Simulation summary

NaEuSe2 (sodium europium selenide) (R-3m, #166) by r2SCAN meta-GGA -> mass density 5.12 g/cm3, energy relative to the most stable decomposition products 44 meV per atom, E_coh per atom 3.78 eV atom⁻¹, total density of states (TDOS) at EF 0.69 per eV per atom
KB2C (I4/mmm, #139) by r2SCAN meta-GGA -> shear modulus of elasticity 43 GPa, elastic modulus 104 GPa
Pb2GaBr6Cl (P1) by r²SCAN+rVV10 -> net magnetization 0.00 μB per atom
Mo2CH (P6_3/mmc, #194), no spin by r2SCAN meta-GGA -> B0 290 GPa